Computed values

With r2SCAN+rVV10, we obtain for a shorted FeCAP made of (001)-oriented Pca21 Hf0.5Zr0.5O2 and W(110) electrodes (8 cation planes thick, ordered alloy, bcc W strained to fit the film, single domain, polarization counted from cubic fluorite, with Sn in place of all the outermost cations at its top interface, polarized away from the top interface, at the interface that the polarization points toward) (remark: not checked against measurements; an interface reacted) an interlayer spacing between the last cation layer of the film and the first electrode layer of 2.58 Å, a vertical buckling in the electrode's terminating layer at the interface of 0.34 Å, an electrode Bader charge (half nearest the interface) of 0.07 e/nm², a mean O Bader charge (outermost O sites of the film) of -1.26 e and a maximum O–cation rumpling at the film's termination (positive for O outward) of 0.94 Å. With PBEsol ΔSCF on r2SCAN+rVV10 geometries, we obtain for an F atom (bonded to C; F-C 1.30 Å; one of 2 alike) of intact adsorbed hexafluorobutadiene on clean (0001) surface of β-Si3N4 (θ = 0.67 nm⁻²) (remark: its lab check passed, but had no case like this; the surface is metastable, as it has a lower form; at best metastable, as a reacted form is lower; less sure, as electrons probably drifted into a level that the hole pulls down) a F 1s BE (vs. E_vac of the adsorbate-free surface, one-point calibration to experiment) of 694.92 eV.